First-principles data

Q: What does HSE06 on r2SCAN+rVV10 geometries give for ZrO2:Ge in the polar orthorhombic phase at 6.25% cation substitution, the dopants filling adjacent (010) cation planes in turn (stress-free, Zr30Ge2O64 cell, uniform polarization reversal with the polar and spacer layers swapping roles) (remark: not checked against measurements; the path passes a structure below both polar states)?
A: The polarisation switching barrier is 5.7 meV per formula unit.